At the r2SCAN level, the (110) face of rubidium triborate (P2₁2₁2₁, no. 19) shows an ionization potential (IP) of 4.8 eV.

According to r2SCAN+rVV10, the (110) face of Ti₂SnO₆ (P4₂/mnm, no. 136) has an ionization potential (IP) of 7.9 eV.

According to r2SCAN+rVV10, Ba3SrZr4O12 (I4/mmm) has a total magnetic moment per atom of 0.0 μ_B/atom.

At the r2SCAN+rVV10 level, La₄SbTe₃ (I4/mmm, no. 139) shows a total magnetic moment per atom of 0.0 μ_B/atom.